Simulation summary

We ran optB88-vdW//r2SCAN+rVV10 on the reaction MoO2Cl2 → MoOCl2* + O* at a full inhibitor layer of ethanol (bound by EtOH → C2H5O* + ½ H2; 6.7 per nm²), less one molecule per cell, on W (110), bare (1.48 nm² cell) (remark: not checked against measurements; the reference layer relaxed to a lower form; the top may be a constrained point on the way into the layer; the top of the way in, as none of the reaction's own was located) and found that its transition-state level, with the zero of energy at the separated reactants is -0.92 eV and its ΔETS = ETS(with inhibitor) − ETS(without inhibitor), best site on each surface is 3.37 eV.

We ran optB88-vdW//r2SCAN+rVV10 on the reaction [C6H5N]H* + Cu(hfac)2 → [C6H5N]Cu(hfac)* + Hhfac (Cu(hfac)2 = bis(hexafluoroacetylacetonato)copper) at a full inhibitor layer of aniline (bound by aniline → C6H6N* + ½ H2; 5.4 per nm²) on Cu (111), bare (1.48 nm² cell) (remark: not checked against measurements; a lower path may exist; from a constrained structure, not a true saddle) and found that its transition-state level, with the zero of energy at the separated reactants is 4.99 eV.

When the reaction O-H* + MoO2Cl2 → O-MoO2Cl* + HCl at a full inhibitor layer of bis(dimethylamino)dimethylsilane (bound by SiMe2(NMe2)2 + H* → SiC4H12N* + C2H7N; 1.7 per nm²), less one molecule per cell, on amorphous HfO2 surface bearing 6.7 OH groups per nm² (1.19 nm² cell) is calculated with rev-vdW-DF2//r2SCAN+rVV10 (remark: not checked against measurements; a lower path may exist; from a constrained structure, not a true saddle; includes a rearrangement of the surface; one patch of a glass that a learned potential made; the top may be a constrained point on the way into the layer), the transition-state level, with the zero of energy at the separated reactants is -0.54 eV and the ΔETS = ETS(with inhibitor) − ETS(without inhibitor), best site on each surface is 0.26 eV.

We ran r2SCAN+rVV10 on the reaction MoCl5 → MoCl4* + Cl* at a full inhibitor layer of imidazole (bound by imidazole → C3H3N2* + ½ H2; 3.9 per nm²) on clean (100)-oriented TiN surface (1.78 nm² cell) (remark: not checked against measurements; from a constrained structure, not a true saddle) and found that its transition-state level, with the zero of energy at the separated reactants is -2.00 eV and its ΔETS = ETS(with inhibitor) − ETS(without inhibitor), best site on each surface is 3.63 eV.

When the reaction Si(OH)(OtBu)3 → C12H27O4Si* + H* (by O-H scission, and then H2O leaves to the gas; Si(OH)(OtBu)3 = tris(tert-butoxy)(hydroxy)silane) at a full inhibitor layer of (dimethylamino)trimethylsilane (bound by SiMe3(NMe2) + H* → SiC3H9* + C2H7N; 2.8 per nm²) on amorphous SiO2 with 4.1 OH per nm² (1.45 nm² cell) is calculated with r2SCAN+rVV10 (remark: not checked against measurements; a higher saddle may lie on the way; an unconfirmed saddle; one patch of a glass that a learned potential made; the slab has a lower form), the transition-state level, with the zero of energy at the separated reactants is 2.12 eV, the ΔE‡ (from the adsorbed state) is 2.86 eV and the ΔETS = ETS(with inhibitor) − ETS(without inhibitor), best site on each surface is 2.39 eV.

When the reaction Rh(acac)3 → C15H20O6Rh* + H* (by C-H scission; Rh(acac)3 = tris(acetylacetonato)rhodium) on Ru (0001), bare (1.57 nm² cell) is calculated with optB88-vdW//r2SCAN+rVV10 (remark: r2SCAN+rVV10 missed its lab check on barriers), the transition-state level, with the zero of energy at the separated reactants is -2.50 eV.